HSE06-D3(BJ)//r2SCAN+rVV10 gives the ligand transfer O* + Hacac → O-H* + acac*, which hands acac to a top Ti atom (originally bonded to 5 O) on bare anatase TiO2(101) (1.55 nm² cell) (remark: not checked against measurements; a lower path may exist) an activation energy E_a, referenced to the adsorbed state of 0.50 eV, an apparent activation barrier relative to the separated reactants of -0.84 eV, a reverse barrier of 0.65 eV and an overall activation energy, taken as the largest climb from any state to a later one of 0.50 eV. PBEsol gives ZrO2:Ca (Pca2₁, 3.12% cation-site substitution, 1.56% of O sites vacant for charge balance) ((001) film at 0% biaxial strain, one quasi-random Zr31CaO63 cell, single domain, axis 1 the long one and 3 along the polarization as counted from fluorite) (remark: not checked against measurements) an effective piezoelectric coefficient d33,f of a clamped film along the film normal of -3.84 pm/V. PBE0-D3(BJ)//ωB97X-D3(BJ) gives the fragmentation of gaseous Y(SiH3)3 into Y(SiH3)2 and SiH3⁻ upon electron capture (remark: not checked against measurements) a 0 K thermochemical threshold energy of 1.06 eV. scalar-relativistic r2SCAN gives a two-atom system of uncharged Rb and Sb in free space (lowest electronic state found, positive if the Sb end is positive) a dipole moment function μ(R) at R = 2.2 Å of -7.17 D, a dipole moment function μ(R) at R = 2.4 Å of -7.20 D, a dipole moment function μ(R) at R = 2.6 Å of -8.15 D, a dipole moment function μ(R) at R = 2.8 Å of -8.98 D and a dipole moment function μ(R) at R = 3 Å of -8.70 D.